Computed values

Q: What does r2SCAN give for cubic BiCoTi (F4̄3m)?
A: The mean longitudinal polar phonon is 37 meV.

Q: What does r2SCAN+rVV10 and r2SCAN give for trigonal Bi₂Ca₃ (P3̄m1)?
A: The mean longitudinal polar phonon is 21 meV.

Task: estimate the r2SCAN result for Mg2ZnSeS2 (Cmc21).
Answer: mean longitudinal polar phonon 45 meV

Q: What does r2SCAN give for rhombohedral AlGaZn₃Se₆ (R3)?
A: The mean longitudinal polar phonon is 29 meV.